DFT results

BaBiO3 [Pm-3m] / r²SCAN / lowest plasma energy ħω_p over all polarisations: 4.06 eV / ratio of the second-largest to the largest principal plasma energy: 1 / α_sol (flat surface): 51 % / visible light transmission (VLT) at 10 nm film thickness: 96 % / −Re(ε)/Im(ε) at a wavelength of 633 nm: 0.00 / reflectance at 633 nm: 0.00 %
monoclinic ZrY2N3 [C2/m, No. 12] / r²SCAN / lowest plasma energy ħω_p over all polarisations: 5.11 eV / ratio of the second-largest to the largest principal plasma energy: 0.98 / α_sol (flat surface): 42 % / visible light transmission (VLT) at 200 nm film thickness: 37 % / −Re(ε)/Im(ε) at a wavelength of 555 nm: 0.00 / reflectance at 555 nm: 3 %
orthorhombic silicon dicarbide (SiC2) [Pbam, No. 55] / r2SCAN+rVV10 / lowest plasma energy ħω_p over all polarisations: 0.56 eV / ratio of the second-largest to the largest principal plasma energy: 0.49 / α_sol (flat surface): 67 % / visible light transmission (VLT) at 10 nm film thickness: 88 % / −Re(ε)/Im(ε) at a wavelength of 1064 nm: 1.72 / reflectance at 1064 nm: 38 %
cubic Re2MoTi [Fm-3m, No. 225], wavelength: 633, thickness: 10 / GGA-PBEsol / lowest plasma energy ħω_p over all polarisations: 4.22 eV / ratio of the second-largest to the largest principal plasma energy: 1 / reflectance at 633 nm: 58 % / −Re(ε)/Im(ε) at a wavelength of 633 nm: 0.00 / CIE 1976 lightness (L*): 80 / red–green coordinate a*: 1
monoclinic W2Na3O7 [P21/c, No. 14] / r2SCAN+rVV10 / lowest plasma energy ħω_p over all polarisations: 0.01 eV / ratio of the second-largest to the largest principal plasma energy: 0.99 / α_sol (flat surface): 59 % / visible light transmission (VLT) at 10 nm film thickness: 97 % / −Re(ε)/Im(ε) at a wavelength of 633 nm: 0.00 / reflectance at 633 nm: 1 %
Sc7Ni2Ga [P42/nmc], wavelength: 633, thickness: 10 / r²SCAN / lowest plasma energy ħω_p over all polarisations: 0.59 eV / ratio of the second-largest to the largest principal plasma energy: 1 / reflectance at 633 nm: 55 % / −Re(ε)/Im(ε) at a wavelength of 633 nm: 0.07 / CIE 1976 lightness (L*): 78 / red–green coordinate a*: -1
orthorhombic Cu2SCl [Pmn21, No. 31] / r²SCAN / lowest plasma energy ħω_p over all polarisations: 2.03 eV / ratio of the second-largest to the largest principal plasma energy: 0.64 / α_sol (flat surface): 63 % / visible light transmission (VLT) at 200 nm film thickness: 8 % / −Re(ε)/Im(ε) at a wavelength of 555 nm: 0.00 / reflectance at 555 nm: 7 %
trigonal Hf2ScK6Te6Cl3 [P-31m, No. 162], wavelength: 555, thickness: 200 / r2SCAN+rVV10 / lowest plasma energy ħω_p over all polarisations: 0.13 eV / ratio of the second-largest to the largest principal plasma energy: 1 / spectral width of the transparent region above the lowest plasmon frequency: 0.00 eV / reflectance at 555 nm: 24 % / −Re(ε)/Im(ε) at a wavelength of 555 nm: 0.00 / CIE 1976 lightness (L*): 55
cubic ScMg3O4 [Pm-3m, No. 221] / r²SCAN / lowest plasma energy ħω_p over all polarisations: 4.00 eV / ratio of the second-largest to the largest principal plasma energy: 1 / α_sol (flat surface): 36 % / visible light transmission (VLT) at 10 nm film thickness: 97 % / −Re(ε)/Im(ε) at a wavelength of 633 nm: 4.15 / reflectance at 633 nm: 79 %
cubic Hf6Mg2CN7 [Fm-3m, No. 225] / r²SCAN / lowest plasma energy ħω_p over all polarisations: 5.76 eV / ratio of the second-largest to the largest principal plasma energy: 1 / α_sol (flat surface): 42 % / visible light transmission (VLT) at 200 nm film thickness: 1 % / −Re(ε)/Im(ε) at a wavelength of 555 nm: 0.39 / reflectance at 555 nm: 33 %
orthorhombic Ba3KO2 [Pmmn, No. 59] / r²SCAN / lowest plasma energy ħω_p over all polarisations: 1.81 eV / ratio of the second-largest to the largest principal plasma energy: 0.61 / α_sol (flat surface): 56 % / visible light transmission (VLT) at 10 nm film thickness: 87 % / −Re(ε)/Im(ε) at a wavelength of 633 nm: 0.62 / reflectance at 633 nm: 42 %
hexagonal IrRh2 [P63/mmc, No. 194], wavelength: 633, thickness: 10 / GGA-PBEsol / lowest plasma energy ħω_p over all polarisations: 7.67 eV / ratio of the second-largest to the largest principal plasma energy: 1 / reflectance at 633 nm: 80 % / −Re(ε)/Im(ε) at a wavelength of 633 nm: 0.98 / CIE 1976 lightness (L*): 91 / red–green coordinate a*: 0.00